Computed values

- W4S5Se3 [P3m1]: PBE+D3(BJ) formation energy -0.80 eV/atom
- CoNiAl$_2$ [No. 225]: DFT (PBEsol) DOS within ~0.2 eV of E$_F$ 0.559 states/eV per atom, average v$_F$ 4.214 10⁵ m/s, spin polarization near the Fermi level -20.29 %, max. atomic spin moment m$_s$ 0.632 Bohr magnetons
- GaAl$_2$Sb$_3$ [No. 156]: DFT-LDA calculated minimum direct energy gap 0.606 eV
- Fe$_3$Co$_4$Pt [No. 65], +2.4% uniaxial strain along [001]: DFT (PBEsol) atomic volume 11.7 Å3/atom
- K$_5$NaSe$_3$ [No. 189], at 1.5 GPa: DFT (PBE) unit-cell parameter a 8.799 Å, cell length c 4.530 Å, ρ$_{calc}$ 2.490 g/cm^3, mean distance to the closest neighbouring atom 3.045 Å, smallest first-neighbour distance of sodium 2.718 Å, d$_{max}$ from Na to its first coordination shell 2.718 Å
- TaWSi$_2$C$_4$ [No. 156]: PET-OMat-S (machine-learned potential) formation energy 0.12 eV/atom
- Hf$_2$VN$_3$ [No. 139]: DFT (PBE) (remark: doubtful) formation energy -1.41 eV/atom
- B$_2$NP [No. 187], at 2 GPa: r2SCAN+D3(BJ) atomic volume 12.4 Å3/atom
- Ge$_2$CSe$_6$ [No. 21]: MACE-MPA-0 (machine-learned potential) (remark: doubtful: it relaxed to a cell whose proportions differ from the given one's by over 8%) atomic volume 32.9 Å3/atom
- Mn$_3$Ru$_3$In$_2$C$_2$ [No. 115]: MACE-MPA-0 (machine-learned potential) elastic modulus C$_{44}$ 72.33 GPa
- ScSbSeTe$_2$, two-dimensional structure, +1% biaxial strain in its plane: HSE06 hybrid DFT (remark: doubtful) electron affinity χ 4.15 eV
- rutile NiF$_2$: r2SCAN+rVV10 max. atomic spin moment m$_s$ 1.739 Bohr magnetons; vs experimental value: ordered moment = 2 μB (rutile, for Ni)